r2SCAN molecular dynamics predicts that one impact of a neutral 25 eV Ar atom on Si(100)-(2×1), with one Cl on each dimer atom, after 3.4 exchanges per nm² of Cl for F (incident along the normal, on a line that passes 1.55 Å from F 1.5 Å above the top and 1.89 Å from Si at the top, slab at 0 K, depths below the host's highest atom, negative above it) (remark: one trajectory, not a mean) has a depth of the projectile (at 1.2 fs) of -4.55 Å, a depth of the projectile (at 7.1 fs) of -3.90 Å, a depth of the projectile (at 13 fs) of -3.26 Å, a depth of the projectile (at 19 fs) of -2.62 Å, a depth of the projectile (at 25.2 fs) of -2.00 Å and a depth of the projectile (at 31.8 fs) of -1.38 Å.